Si2H6 on the Ti-ended clean TiN(111) slab, coverage 1.08 × 10¹⁴ cm⁻², molecular state / RPBE (remark: the slab's magnetism is unchecked; at best metastable, as a reacted form is lower in r2SCAN+rVV10) / shortest H-Ti bond length between adsorbate and surface 1.79 Å